{"compound": "zirconium diffusing along a symmetric Σ3 (111)[1-10] tilt boundary in FCC copper", "method": "DFT-r2SCAN", "remark": "this method missed its lab check", "vacancy-mediated migration barrier of substitutional Zr on Cu sites along [1-10], as an Zr–vacancy pair [eV]": 0.69, "vacancy-mediated migration barrier of substitutional Zr on Cu sites along [11-2], as an Zr–vacancy pair [eV]": 0.69}